According to r2SCAN meta-GGA, the ZrHfN2(010) surface [C2/m, #12] (film thickness 6.4 Å) has a density of states within about 0.2 eV of the Fermi level of 0.531 states/eV per atom.

According to DFT (PBE), the NiRuGe2(100) surface [P21, #4] (film thickness 9.5 Å) has a density of states within about 0.2 eV of the Fermi level of 0.561 states/eV per atom.

At the DFT (PBE) level, the rhombohedral NiS(11-20) surface (film thickness 18.8 Å) shows a density of states within about 0.2 eV of the Fermi level of 0.516 states/eV per atom.

At the DFT (PBEsol) level, the CaBe2Ge2-type Ni2LaAs2(100) surface (film thickness 8.4 Å) shows a density of states within about 0.2 eV of the Fermi level of 0.667 states/eV per atom.

At the revPBE level, an atomically thin sheet of HfTe2 [P-3m1, #164] (3L) shows a density of states within about 0.2 eV of the Fermi level of 0.274 states/eV per atom.

At the DFT (PBEsol) level, Cu2Ni [I4/mmm, #139] (remark: doubtful) shows a density of states within about 0.2 eV of the Fermi level of 0.639 states/eV per atom.

According to DFT (PBE), the WHfO4(101) surface [P4/mmm, #123] (film thickness 11.4 Å) has a density of states within about 0.2 eV of the Fermi level of 0.585 states/eV per atom.

At the DFT (PBE) level, the NiCoGeSi(010) surface [Pmc21, #26] (film thickness 17.2 Å) shows a density of states within about 0.2 eV of the Fermi level of 0.350 states/eV per atom.

At the r2SCAN meta-GGA level, the Bi3Sr(111) surface [Pm-3m, #221] (film thickness 14.4 Å) shows a density of states within about 0.2 eV of the Fermi level of 0.572 states/eV per atom.

According to DFT-LDA, the (0001) surface of Ti3AgS3 [P63/mmc] (8.9 Å film) has a density of states within about 0.2 eV of the Fermi level of 0.820 states/eV per atom.

According to DFT (PBEsol), the Cd2NF(11-20) surface [R-3m, #166] (film thickness 5.2 Å) has a density of states within about 0.2 eV of the Fermi level of 0.468 states/eV per atom.

At the DFT (PBEsol) level, a film, in (100) orientation, of Ni3Pt2 (t_film ≈ 8 Å, surface ∥ parent {211}_cubic, outermost Pt → Mn) shows a density of states within about 0.2 eV of the Fermi level of 1.199 states/eV per atom, a spin polarisation near the Fermi level of -62.36 % and a largest spin moment on one atom of 3.763 μB.

According to r2SCAN+D3(BJ), an atomically thin sheet of Sn2S2SeTe [Cm, #8] (1-layer) has a density of states within about 0.2 eV of the Fermi level of 0.214 states/eV per atom.

At the DFT-LDA level, a sheet of NbSnS4 [P2/m] (1 layer) shows a density of states within about 0.2 eV of the Fermi level of 0.460 states/eV per atom.

According to PBE+D3(BJ), an atomically thin sheet of O1-CoO2 [P-3m1, #164] (1-layer) has a density of states within about 0.2 eV of the Fermi level of 0.710 states/eV per atom, a spin polarisation near the Fermi level of -89.75 % and a largest spin moment on one atom of 0.760 μB.

According to DFT-LDA, the (11-20) surface of SrGaAl2As [P3m1] (6.4 Å film) has a density of states within about 0.2 eV of the Fermi level of 0.465 states/eV per atom.

According to DFT (PBE), the MoGeSi(010) surface [P21/m, #11] (film thickness 3.4 Å) has a density of states within about 0.2 eV of the Fermi level of 0.577 states/eV per atom.

According to rev-vdW-DF2, WTa [P2/m, #10] has a density of states within about 0.2 eV of the Fermi level of 0.751 states/eV per atom.

At the DFT (PBE) level, the rock-salt HfC(110) surface (film thickness 4.9 Å) shows a density of states within about 0.2 eV of the Fermi level of 0.493 states/eV per atom.

According to PW91, the HgBa(110) surface [Pm-3m, #221] (film thickness 8.7 Å) has a density of states within about 0.2 eV of the Fermi level of 0.888 states/eV per atom.

According to DFT (PBEsol), the NbHf2N3(001) surface [Immm, #71] (film thickness 14.2 Å) has a density of states within about 0.2 eV of the Fermi level of 0.441 states/eV per atom.

At the r2SCAN meta-GGA level, a film, in (001) orientation, of SnCuAg (about 13 Å thick, with indium in place of the outermost tin) shows a density of states within about 0.2 eV of the Fermi level of 0.440 states/eV per atom.

At the DFT-LDA level, the tetragonal Pt2Si(100) surface (film thickness 9.8 Å) (remark: doubtful) shows a density of states within about 0.2 eV of the Fermi level of 0.429 states/eV per atom.

According to DFT (PBE), the Zr3Hf(11-20) surface [P-6m2, #187] (film thickness 7.9 Å) has a density of states within about 0.2 eV of the Fermi level of 0.980 states/eV per atom.